Calculated properties

compound & symmetry & system & functional & remark & result \\
\hline
Ir/TaN/Ir sandwich with fcc (111) metal and a 7-plane, Ta-terminated B1 TaN(111) interlayer & - & layers named in order from the bottom, domain matching 4:3:4 in surface cells, strain within 0.7%, close-packed rows offset in azimuth by 30° then 30° relative to the preceding layer, one lead twinned relative to the other & PBEsol with spin–orbit coupling + Landauer transport & the same calculation in r2SCAN missed its lab check on sharp joins of pure metals; an idealized interface & resistance–area product (RA) 1.26 fΩ m²; mean electron reflection probability 69.8 %; areal Landauer conductance 0.5520 ×10¹⁵ S/m² \\
As₂Se₃ & C2/m & N at the Se position, 4i site, CN = 3 (As), d_avg = 2.59 Å, optimal growth limit for incorporation, with μ_N − μ_N(elemental) = -1.03 eV and μ_Se − μ_Se(elemental) = -0.2 eV & r2SCAN+rVV10 with HSE06 band edges + a hydrogenic model with r2SCAN's band mass & not checked against measurements & defect formation energy ΔHD,q (q = 0, EF = EV) 3.18 eV \\
amorphous InGaZnO4 & - & O atom (bonded to 2 Ga and 2 Zn at 1.88 to 2.07 Å), defect-free, quenched sample 4 & LAK on r2SCAN geometries & such values missed their lab check; a learned potential made the glass & C_Q(¹⁷O) 3.82 MHz \\
H-atom loss on electron ionization of gaseous CHF₃ (products: CF₃⁺ + H + 2 e⁻) & - & - & B2GP-PLYP-D3(BJ)//ωB97X-D3(BJ) & this method's mean absolute error is over its lab check's limit & 0 K thermochemical limit for the reaction 13.49 eV \\